First-principles data

| Formula | Space group | System | Functional | D(E) averaged from about 0.4 eV below to about 0.4 eV above E_F [states/eV per atom] |
|---|---|---|---|---|
| Mg2AgGeTe4 | I-42m | Ge-site Sb (Sb_Ge), 1/5 substitution | r2SCAN meta-GGA | 0.263 |
| ordered BaAl2Si1.5Ge0.5 | P-4m2 | - | DFT (PBEsol) | 0.349 |